[PET-OMAD-S (machine-learned potential)] Ge3C (P-4m2): Voigt–Reuss–Hill shear modulus = 57.45 GPa, Young's modulus (Voigt–Reuss–Hill average) = 145.4 GPa, stiffness matrix element C11 = 168.7 GPa, stiffness matrix element C12 = 61.87 GPa, stiffness matrix element C13 = 74.50 GPa, stiffness matrix element C33 = 170.8 GPa
[SevenNet-l3i5 (machine-learned potential)] BaCuAlSi₂ (I-4m2): Voigt–Reuss–Hill shear modulus = 27.07 GPa, Young's modulus (Voigt–Reuss–Hill average) = 72.25 GPa, stiffness matrix element C11 = 102.4 GPa, stiffness matrix element C12 = 52.29 GPa, stiffness matrix element C13 = 60.40 GPa, stiffness matrix element C33 = 105.4 GPa
[PET-OMat-S (machine-learned potential)] BaMnSO (P21/m): Voigt–Reuss–Hill shear modulus = 28.84 GPa, Young's modulus (Voigt–Reuss–Hill average) = 72.88 GPa, highest phonon frequency at q = 0 for the cell used in the calculation = 589.0 cm⁻¹, Poisson's ratio (Voigt–Reuss–Hill average) = 0.263, speed of sound (longitudinal, polycrystalline) = 4.398 km/s, transverse elastic wave velocity in the polycrystal = 2.493 km/s
[MACE-MPA-0 (machine-learned potential)] Rb₂BiIO₆ (Fm-3m): Voigt–Reuss–Hill shear modulus = 50.55 GPa, Young's modulus (Voigt–Reuss–Hill average) = 127.1 GPa, stiffness matrix element C11 = 164.9 GPa, stiffness matrix element C12 = 48.25 GPa, stiffness matrix element C44 = 45.94 GPa, Poisson's ratio (Voigt–Reuss–Hill average) = 0.257
[SevenNet-0 (machine-learned potential)] Ti3Nb3Ir2 (Pmm2): Voigt–Reuss–Hill shear modulus = 41.50 GPa, Young's modulus (Voigt–Reuss–Hill average) = 116.5 GPa, Poisson's ratio (Voigt–Reuss–Hill average) = 0.404, speed of sound (longitudinal, polycrystalline) = 5.044 km/s, transverse elastic wave velocity in the polycrystal = 2.026 km/s, elastic Debye temperature θD = 268.0 K
[GGA-PBEsol] calcium thioaluminate (CaAl₂S₄) (Cccm): Voigt–Reuss–Hill shear modulus = 26.40 GPa, Young's modulus (Voigt–Reuss–Hill average) = 66.11 GPa, highest phonon frequency at q = 0 for the cell used in the calculation = 513.7 cm⁻¹, Poisson's ratio (Voigt–Reuss–Hill average) = 0.252, speed of sound (longitudinal, polycrystalline) = 5.659 km/s, transverse elastic wave velocity in the polycrystal = 3.257 km/s
[PET-OMAD-S (machine-learned potential)] In₅P₃As₂ (I-4m2): Voigt–Reuss–Hill shear modulus = 28.66 GPa, Young's modulus (Voigt–Reuss–Hill average) = 74.26 GPa, stiffness matrix element C11 = 105.9 GPa, stiffness matrix element C12 = 27.90 GPa, stiffness matrix element C13 = 48.16 GPa, stiffness matrix element C33 = 84.52 GPa
[PET-MAD-S 1.6 (machine-learned potential)] MgCd₂Zn₂S₅ (R3m): Voigt–Reuss–Hill shear modulus = 21.64 GPa, Young's modulus (Voigt–Reuss–Hill average) = 58.33 GPa, stiffness matrix element C11 = 92.28 GPa, stiffness matrix element C12 = 50.35 GPa, stiffness matrix element C13 = 43.25 GPa, stiffness matrix element C33 = 118.2 GPa
[MACE-MPA-0 (machine-learned potential)] Mg₃Co₄Si₄ (I-43m): Voigt–Reuss–Hill shear modulus = 35.23 GPa, Young's modulus (Voigt–Reuss–Hill average) = 96.44 GPa, stiffness matrix element C11 = 171.6 GPa, stiffness matrix element C12 = 97.81 GPa, stiffness matrix element C44 = 34.16 GPa, Poisson's ratio (Voigt–Reuss–Hill average) = 0.369
[PET-OMAD-S (machine-learned potential)] Ti₂NbAl₉ (P-3m1): Voigt–Reuss–Hill shear modulus = 56.51 GPa, Young's modulus (Voigt–Reuss–Hill average) = 143.5 GPa, highest phonon frequency at q = 0 for the cell used in the calculation = 335.0 cm⁻¹, ΔE_mix vs. Pm-3m TiAl₃ and Pm-3m NbAl₃ = -3.381 meV atom⁻¹, Poisson's ratio (Voigt–Reuss–Hill average) = 0.270, speed of sound (longitudinal, polycrystalline) = 6.814 km/s
[PET-OMAD-S (machine-learned potential)] Sc₂PdSi₂ (P4/mbm): Voigt–Reuss–Hill shear modulus = 74.45 GPa, Young's modulus (Voigt–Reuss–Hill average) = 183.3 GPa, stiffness matrix element C11 = 198.1 GPa, stiffness matrix element C12 = 79.41 GPa, stiffness matrix element C13 = 73.12 GPa, stiffness matrix element C33 = 177.1 GPa
[MACE-MPA-0 (machine-learned potential)] TaW₂Ti (Imm2): Voigt–Reuss–Hill shear modulus = 86.61 GPa, Young's modulus (Voigt–Reuss–Hill average) = 231.0 GPa, Poisson's ratio (Voigt–Reuss–Hill average) = 0.334, speed of sound (longitudinal, polycrystalline) = 4.829 km/s, transverse elastic wave velocity in the polycrystal = 2.412 km/s, elastic Debye temperature θD = 315.6 K